Calculated properties

[LDA] antipolar orthorhombic (Pbca) Hf0.5Zr0.5O2 with La on 6.25% of the cation sites, Si on 3.12% of the cation sites and compensating vacancies on 1.56% of the O sites, stress-free, one quasi-random Zr15Hf14La2SiO63 cell (remark: not checked against measurements): smallest of the three pseudocubic lattice parameters = 4.992 angstrom, median of the three pseudocubic lattice parameters = 5.060 angstrom, longest pseudocubic lattice parameter = 5.196 angstrom
[r²SCAN] amorphous Al2O3 sandwiched between two Pt(111) electrodes, Pt atom (bonded to 9 Pt at 2.70 to 2.84 Å and 2 Al at 2.83 to 2.96 Å; in the electrode's outer plane) in a stack (remark: one small model of the interface): Pt Bader charge (ground state) = -0.23 e
[r²SCAN+rVV10] B-doped wurtzite AlN with B on 16.7% of cation sites, (0001)-oriented film at -3% biaxial strain, single Al40B8N48 special quasirandom structure, lowest unconstrained polarization-switching path found for 48 formula units (remark: not checked against measurements): polarization reversal barrier = 83.0 meV per formula unit
[rev-vdW-DF2//r²SCAN+rVV10] fluorinated (-111) surface of monoclinic ZrO2 with 18.0 F atoms per nm², ligand transfer F* + Ga(NMe2)3 → NMe2* + GaF(NMe2)2, which hands NMe2 to a top Zr atom (originally bonded to 5 F and 3 O), 1.33 nm² slab cell (remark: not checked against measurements; the starting site has a lower form; the surface is metastable, as it has a lower form): reactant adsorption energy before reaction (negative means binding) = -0.89 eV, reaction energy ΔE = E(separated products) − E(separated reactants) = 0.31 eV, ΔE from separated reactants to adsorbed products, prior to desorption = -1.01 eV, E_des(product) = 1.32 eV, reaction energy with the surface in its lowest-energy configuration found, separated reactants to separated products = 0.18 eV
[r²SCAN-D4//ωB97X-D3(BJ)] the gas-phase dissociation PCl2(OtBu) → PCl2 + OtBu (remark: not checked against measurements): bond dissociation energy (BDE) at 0 K = 3.42 eV
[r²SCAN] Mo (space group Im-3m), Ca on Mo's site at the coherent twin boundary on (112) (remark: not checked against measurements): E_seg at the site nearest the fault plane, negative for binding = -0.130 eV, minimum segregation energy among sites near the fault, negative if attractive = -0.210 eV
[GGA-PBEsol] Si (001) (2×1 phase, H-capped elsewhere), band of the wag of BH2 bonded to Ge and Si (mixed with the Ge-B stretch of BH2 bonded to Ge and Si; bend of SiH bonded to B and two Si; the lower in wavenumber of 2 such; one mode per cell) at the reacting site after the step BH3(g) → BH2* + H* (at the two atoms of one dimer (bare Si and bare Ge)), 2.4 nm² per periodic cell (remark: not checked against measurements; the product may have lower forms; rough, from few k-points): in-plane IR intensity per cell (x + y) = 32 km/mol
[GGA-PBEsol] wurtzite AlN doped with Si (6.25% of cation sites), charge-compensated by cation vacancies (2.08% of cation sites), (0001) thin film under -2% biaxial strain, one quasirandom Al44Si3N48 supercell, monodomain state (remark: the same calculation in r2SCAN+rVV10 missed its lab check): effective piezoelectric coefficient d33,f of a clamped film along the film normal = 3.13 pm/V
[ωB97M-V without VV10//ωB97X-D3(BJ)] gaseous (SiH3)2O, name: disiloxane: dipole moment = 0.32 D
[scalar-relativistic r²SCAN] pair of neutral Sc and Ir atoms in vacuum, lowest-energy electronic solution found, vs. two non-interacting atoms (remark: not checked against measurements; lacks spin-orbit coupling, which matters here): pair interaction energy at an interatomic distance of 1.6 Å = -0.724 eV, pair interaction energy at an interatomic distance of 1.8 Å = -4.868 eV
[r²SCAN+rVV10//rev-vdW-DF2] cyclo[C(C(CH2)(CH3))CHCHC(CH3)CHCH]* on Ru(0001) (remark: the same calculation in rev-vdW-DF2 missed its lab check): energy of adsorption (negative = exothermic) = -4.58 eV, formation energy referenced to gas-phase CH4 and H2 = 6.75 eV
[harmonic transition-state theory on optB88-vdW//rev-vdW-DF2] reaction Rh(CH2CHCH2)* + O* → Rh(CH2CHCH)* + OH* on the Rh(211) surface (remark: the same calculation in rev-vdW-DF2 missed its lab check on barriers): log10 k_fwd (s⁻¹ per site, unit coverages) at 200 °C = 0.4, log10 k_fwd (s⁻¹ per site, unit coverages) at 300 °C = 2.5, log10 k_fwd (s⁻¹ per site, unit coverages) at 400 °C = 4.0, log10 of the reverse rate coefficient in s⁻¹ per surface site at 300 °C, for unit coverages of the reacting species = 1.5
[r²SCAN+rVV10] single Mg atom on freestanding pristine monolayer GaSe, transition-state structure for through-plane migration across the sheet: distortion energy of the sheet = 1.33 eV
[r²SCAN] amorphous InGaZnO4 cooled from the melt at 270 K/ps, O atom (bonded to 1 In and 2 Ga; 3.56 Å from the defect) at interstitial H (charge -1; as H on metal; nearest metals In at 1.8 Å, In at 2.8 Å, Zn at 3.1 Å, Ga at 3.1 Å and Zn at 3.3 Å) (remark: not checked against measurements; a learned potential made the glass; usually not the lowest form at this charge; without the cell's charged background, about 0.2 eV higher per unit of positive charge; with the core hole its sign may differ): initial-state contribution to the O 1s binding energy shift from the average over O atoms in the defect-free film = -0.05 eV, initial-state chemical shift of the O 1s XPS binding energy from the same atom's defect-free value = -0.02 eV
[r²SCAN] cubic gold (Au) (space group Fm-3m), freestanding 2.38-nm-thick (111)-oriented thin film, thickness of 10 atomic planes: separation of atomic planes 1 and 2 from the top after relaxation = 2.419 angstrom, separation of atomic planes 2 and 3 from the top after relaxation = 2.366 angstrom, separation of atomic planes 3 and 4 from the top after relaxation = 2.370 angstrom
[PBE0-D3(BJ)//ωB97X-D3(BJ)] gas-phase dissociative electron attachment e⁻ + InH(OiPr) → In(OiPr) + H⁻ (remark: not checked against measurements): thermochemical threshold Eth(0 K) = 0.30 eV